## reaction BiCl2(g) + e⁻ → BiCl⁺(g) + Cl(g) + 2e⁻
B2GP-PLYP-D3(BJ)//ωB97X-D3(BJ) results
remark: not checked against measurements
thermochemical threshold energy at 0 K: 10.86 eV

## the gas-phase dissociative electron attachment e⁻ + In(CF3) → In⁻ + CF3
PBE0-D3(BJ)//ωB97X-D3(BJ) results
remark: not checked against measurements; an atom's spin-orbit lowering may be too small
thermochemical threshold energy at 0 K: 1.92 eV

## electron-induced loss of a singly charged sulfur cation from gas-phase SbS2 leaving neutral SbS and 2 free electrons
B2GP-PLYP-D3(BJ)//ωB97X-D3(BJ) results
remark: not checked against measurements
thermochemical threshold energy at 0 K: 12.69 eV

## gas-phase dissociative electron attachment e⁻ + Ni(allyl)2 → Ni(allyl)⁻ + allyl
PBE0-D3(BJ)//ωB97X-D3(BJ) results
remark: not checked against measurements
thermochemical threshold energy at 0 K: 2.57 eV

## gas-phase ion-pair formation e⁻ + NbCl4(NHMe) → NbCl3(NHMe)⁺ + Cl⁻ + e⁻
r²SCAN-D4//ωB97X-D3(BJ) results
remark: not checked against measurements
thermochemical threshold energy at 0 K: 6.67 eV

## gas-phase dissociative ionization e⁻ + PEt3 → PEt2⁺ + C2H5 + 2 e⁻
ωB97M-V//ωB97X-D3(BJ) results
remark: not checked against measurements
thermochemical threshold energy at 0 K: 10.31 eV

## dissociative electron capture by gaseous GaCl2 to give GaCl⁻ and atomic chlorine
ωB97M-V//ωB97X-D3(BJ) results
remark: not checked against measurements
thermochemical threshold energy at 0 K: 1.81 eV

## the gas-phase dissociative ionization e⁻ + SnHF2 → SnHF + F⁺ + 2 e⁻
ωB97M-V//ωB97X-D3(BJ) results
remark: not checked against measurements
thermochemical threshold energy at 0 K: 20.91 eV

## dissociative electron capture by gaseous MoF4Cl to give MoF3Cl⁻ and atomic fluorine
CCSD(T)//ωB97X-D3(BJ) results
remark: not checked against measurements; some of this molecule's thresholds have a large triples correction
thermochemical threshold energy at 0 K: 1.31 eV

## gas-phase TeH⁺ production via e⁻ + TeH(SiH3) → TeH⁺ + SiH3 + 2e⁻
r²SCAN-D4//ωB97X-D3(BJ) results
remark: not checked against measurements
thermochemical threshold energy at 0 K: 11.58 eV

## gas-phase dissociative ionization e⁻ + SiH3(OMe) → SiH2(OMe) + H⁺ + 2 e⁻
PBE0-D3(BJ)//ωB97X-D3(BJ) results
remark: not checked against measurements
thermochemical threshold energy at 0 K: 17.35 eV

## gas-phase dissociative ionization e⁻ + InBr3(NHMe2) → InBr2(NHMe2) + Br⁺ + 2 e⁻
ωB97M-V//ωB97X-D3(BJ) results
remark: not checked against measurements
thermochemical threshold energy at 0 K: 15.19 eV

## dissociative electron capture by gaseous GaH2F to give GaHF⁻ and atomic hydrogen
B2GP-PLYP-D3(BJ)//ωB97X-D3(BJ) results
remark: not checked against measurements
thermochemical threshold energy at 0 K: 1.63 eV

## gas-phase dissociative electron attachment e⁻ + AlMe3(CO) → AlMe3⁻ + CO
B2GP-PLYP-D3(BJ)//ωB97X-D3(BJ) results
remark: not checked against measurements
thermochemical threshold energy at 0 K: 0.41 eV

## gas-phase dissociative electron attachment e⁻ + (CH2SiH2)2 → C2H7Si2 (SMILES [CH]1[SiH2]C[SiH2]1) + H⁻, parent molecule: 1,3-disilacyclobutane
r²SCAN-D4//ωB97X-D3(BJ) results
remark: not checked against measurements
thermochemical threshold energy at 0 K: 3.31 eV

## electron-induced loss of a singly charged fluorine cation from gas-phase CF2Br leaving neutral CFBr and 2 free electrons
B2GP-PLYP-D3(BJ)//ωB97X-D3(BJ) results
remark: not checked against measurements
thermochemical threshold energy at 0 K: 21.42 eV